Simulation summary

We ran r2SCAN on an O atom (bonded to 3 In and 1 Zn; 2.84 Å from the defect) at interstitial H (charge -1; as H on metal; nearest metals In at 1.8 Å, In at 2.8 Å, Ga at 3.0 Å, Zn at 3.2 Å and In at 3.3 Å) in reduced-density amorphous InGaZnO4 (ρ = 5.24 g cm⁻³) (remark: not checked against measurements; a learned potential made the glass; usually not the lowest form at this charge; includes a lasting rearrangement of the glass; without the cell's charged background, about 0.2 eV higher per unit of positive charge; with the core hole its sign may differ) and found that its initial-state O 1s binding-energy shift (relative to its element's mean in the defect-free film) is -0.15 eV and its initial-state O 1s binding-energy shift (relative to the same atom without the defect) is -0.38 eV.